First-principles data

| Compound | Symmetry | Method | Y 4d partial density of states at the Fermi level per eV per Y atom | Rh 4d partial density of states at the Fermi level per eV per Rh atom | Pd 4d partial density of states at the Fermi level per eV per Pd atom | Si 3p partial density of states at the Fermi level per eV per Si atom |
|---|---|---|---|---|---|---|
| YRhPdSi2 | I-4m2 | r²SCAN | 0.66 | 0.75 | 0.38 | 0.34 |